Crystal & Space group & Case & Method & Remark & Result & expt. \\
\hline
hexagonal NbMoN₂ & P6₃/mmc & - & rSCAN & - & density of states within about 0.2 eV of the Fermi energy 0.312 states/eV per atom & - \\
rhombohedral Co₃PtSi₄ & R3 & - & GFN1-xTB (tight binding) & - & shear modulus (VRH average) 50.49 GPa; Young's modulus (Voigt–Reuss–Hill average) 135.9 GPa; elastic stiffness coefficient c11 223.3 GPa; elastic stiffness coefficient c12 124.4 GPa; elastic stiffness coefficient c13 110.8 GPa; elastic stiffness coefficient c33 188.1 GPa & - \\
trigonal InGaPAs & P3m1 & - & PET-OMat-S (machine-learned potential) & - & formation energy per atom -0.3 eV per atom & - \\
monoclinic RuNiGe₂ & P2₁/m & - & LDA & - & cell volume per atom 14 Å^3/atom & - \\
Nd2ZnTiO6 & P4/mmm & at 5 GPa & GGA-PBEsol & doubtful & density of states within about 0.2 eV of the Fermi energy 1.555 states/eV per atom & - \\
orthorhombic AlTaN₂O & Fmmm & - & SCAN & doubtful: it includes the strain energy of another functional's geometry & formation energy per atom -1.1 eV per atom & - \\
tetragonal TiO₂ (titanium dioxide) & P4₂/nmc & on the lattice of HfO2 & GW (G0W0@LDA) & - & calculated direct band gap 3.289 eV & unstrained TiO2 (anatase, I41/amd): smallest direct gap 3.5 eV \\
BiSb₃Se₃Te₃ & - & two-dimensional (2D) nanosheet, +3% uniaxial strain in its plane, at right angles to a shortest lattice vector & GGA-PBEsol & doubtful & EA 4.9 eV & - \\